At the r²SCAN level, Li2Ta3N5 (space group C2/m) shows an elastic constant (C46) of -3.5 GPa.
According to r²SCAN, Sr₂Ir₂Ga₂B (space group C2/m, monoclinic) has an elastic constant (C44) of 31.3 GPa, an elastic constant (C55) of 38.1 GPa, an elastic constant (C66) of 43.8 GPa, an elastic constant (C15) of -18.5 GPa, an elastic constant (C25) of -1.8 GPa and an elastic constant (C35) of -0.1 GPa.
According to r2SCAN+rVV10, C₈H₁₀Br₂MnN₄O₂ (space group C2/c, monoclinic) has an elastic constant (C11) of 33.3 GPa, an elastic constant (C12) of 9.5 GPa, an elastic constant (C13) of 11.3 GPa, an elastic constant (C22) of 25.5 GPa, an elastic constant (C23) of 15.9 GPa and an elastic constant (C33) of 25.3 GPa.
At the r2SCAN+rVV10 level, BiPtTe (space group P3m1) shows an elastic constant (C11) of 100 GPa, an elastic constant (C12) of 48.1 GPa, an elastic constant (C13) of 43.6 GPa, an elastic constant (C33) of 65.1 GPa, an elastic constant (C44) of 18.3 GPa and an elastic constant (C14) of -10.2 GPa.
According to r²SCAN, Mo₅Al₂₂ (space group Fdd2, orthorhombic) has an elastic constant (C44) of 91.7 GPa, an elastic constant (C55) of 105 GPa and an elastic constant (C66) of 101 GPa.
At the r2SCAN+rVV10 level, C₉H₉ClCuN₅ (space group P1̄, triclinic) shows an elastic constant (C44) of 31.6 GPa, an elastic constant (C55) of 9.8 GPa, an elastic constant (C66) of 5.8 GPa, an elastic constant (C14) of -6.7 GPa, an elastic constant (C15) of -0.2 GPa and an elastic constant (C16) of 1.3 GPa.
According to r²SCAN, Zr₂IrZn (space group P2₁/m, monoclinic) has an elastic constant (C11) of 223 GPa, an elastic constant (C12) of 99.6 GPa, an elastic constant (C13) of 98.9 GPa, an elastic constant (C22) of 234 GPa, an elastic constant (C23) of 122 GPa and an elastic constant (C33) of 154 GPa.
According to r2SCAN+rVV10, Ge₃Te₄ (space group C2/m, monoclinic) has an elastic constant (C11) of 89.8 GPa, an elastic constant (C12) of 23.3 GPa, an elastic constant (C13) of 23.4 GPa, an elastic constant (C22) of 81.5 GPa, an elastic constant (C23) of 34.1 GPa and an elastic constant (C33) of 65.6 GPa.
At the r2SCAN+rVV10 level, C₂₀H₁₄N₄O₄ (space group P1̄, triclinic) shows an elastic constant (C45) of -1.1 GPa, an elastic constant (C46) of -1.8 GPa and an elastic constant (C56) of 0.3 GPa.
At the r²SCAN level, La₂Mg₆Ag (space group C2/m, monoclinic) shows an elastic constant (C44) of 17.4 GPa, an elastic constant (C55) of 22.6 GPa, an elastic constant (C66) of 26.4 GPa, an elastic constant (C15) of -9.3 GPa, an elastic constant (C25) of 10.6 GPa and an elastic constant (C35) of -0.9 GPa.
At the r²SCAN level, Sc₂Ir₂Zn (space group Immm, orthorhombic) shows an elastic constant (C44) of 22.6 GPa, an elastic constant (C55) of 46.5 GPa and an elastic constant (C66) of 38.1 GPa.
At the r²SCAN level, SrSnF₆ (space group R3̄, rhombohedral) shows an elastic constant (C11) of 14.2 GPa, an elastic constant (C12) of -10.1 GPa, an elastic constant (C13) of 3.9 GPa, an elastic constant (C33) of 20.6 GPa, an elastic constant (C44) of 14.0 GPa and an elastic constant (C14) of -8.2 GPa.
According to r²SCAN, NbRh (space group Pmma, orthorhombic) has an elastic constant (C44) of 38.7 GPa, an elastic constant (C55) of 59.7 GPa and an elastic constant (C66) of 62.0 GPa.
According to r2SCAN+U, BaCaCo₂F₈ (space group P1̄, triclinic) has an elastic constant (C11) of 80.1 GPa, an elastic constant (C12) of 41.1 GPa, an elastic constant (C13) of 43.0 GPa, an elastic constant (C22) of 110 GPa, an elastic constant (C23) of 51.5 GPa and an elastic constant (C33) of 90.8 GPa.
At the r²SCAN level, UPt (space group Cmcm, orthorhombic) shows an elastic constant (C44) of 43.2 GPa, an elastic constant (C55) of 38.1 GPa and an elastic constant (C66) of 24.2 GPa.
At the r²SCAN level, Ba₃Sc₂TeO₉ (space group P6₃mc, hexagonal) shows an elastic constant (C11) of 210 GPa, an elastic constant (C12) of 69.6 GPa, an elastic constant (C13) of 61.3 GPa, an elastic constant (C33) of 224 GPa and an elastic constant (C44) of 29.5 GPa.
According to r²SCAN, BaVO2(SeO3)F (space group Pbca) has an elastic constant (C11) of 81.6 GPa, an elastic constant (C12) of 24.9 GPa, an elastic constant (C13) of 28.2 GPa, an elastic constant (C22) of 79.3 GPa, an elastic constant (C23) of 34.0 GPa and an elastic constant (C33) of 59.3 GPa.
At the r2SCAN+rVV10 level, PdSnS₄ (space group C2/m, monoclinic) shows an elastic constant (C44) of 53.6 GPa, an elastic constant (C55) of 16.3 GPa, an elastic constant (C66) of 13.1 GPa, an elastic constant (C15) of -1.7 GPa, an elastic constant (C25) of -3.8 GPa and an elastic constant (C35) of -19.1 GPa.
According to r²SCAN, Ag2AlAsS4 (space group P1) has an elastic constant (C11) of 28.7 GPa, an elastic constant (C12) of 21.9 GPa, an elastic constant (C13) of 24.8 GPa, an elastic constant (C22) of 38.7 GPa, an elastic constant (C23) of 29.8 GPa and an elastic constant (C33) of 57.9 GPa.
At the r²SCAN level, Ba₇Hf(BO₃)₆ (space group R3̄, rhombohedral) shows an elastic constant (C15) of 1.4 GPa.
At the r²SCAN level, Sr3Ga2Al4 (space group C2/m) shows an elastic constant (C46) of -7.0 GPa.
According to r²SCAN, BaSr3Al8 (space group R3m) has an elastic constant (C11) of 99.9 GPa, an elastic constant (C12) of 24.5 GPa, an elastic constant (C13) of 23.7 GPa, an elastic constant (C33) of 99.9 GPa, an elastic constant (C44) of 36.5 GPa and an elastic constant (C14) of -1.2 GPa.
At the r²SCAN level, La₄ZnSi₃ (space group Pmm2, orthorhombic) shows an elastic constant (C11) of 117 GPa, an elastic constant (C12) of 41.7 GPa, an elastic constant (C13) of 28.4 GPa, an elastic constant (C22) of 105 GPa, an elastic constant (C23) of 46.8 GPa and an elastic constant (C33) of 103 GPa.
According to r²SCAN, MgNbZn6 (space group P4/mmm) has an elastic constant (C11) of 143 GPa, an elastic constant (C12) of 55.5 GPa, an elastic constant (C13) of 90.8 GPa, an elastic constant (C33) of 107 GPa, an elastic constant (C44) of 60.6 GPa and an elastic constant (C66) of 70.6 GPa.